Task: estimate the DFT (r2SCAN) result for a (11-20)-oriented surface of ordered Ta0.5Nb0.5N (P-6m2, no. 187) (slab thickness = 5.9 Å).
Answer: mean density of states in a window of roughly ±0.2 eV centred on E_F 0.583 states/eV per atom

Q: What does PET-OMAD-S (machine-learned potential) give for Ti2InS (R3m)?
A: The E_form is -0.90 eV per atom.

Q: What does ωB97X give for Te_Se (site 4 of 7) in HfSn3SSe7 (P3m1, no. 156) (1 out of 21)?
A: The computed largest spacing between adjacent energy levels near the Fermi level is 5.535 eV and the computed energy separation between the highest filled and lowest empty states is 5.535 eV.

Q: What does hybrid DFT (HSE06) give for a neutral As-on-P antisite (site 3 of 4) in GaAl7P4As4 (P1) (32-atom cell)?
A: The computed largest spacing between adjacent energy levels near the Fermi level is 2.028 eV and the computed energy separation between the highest filled and lowest empty states is 2.028 eV.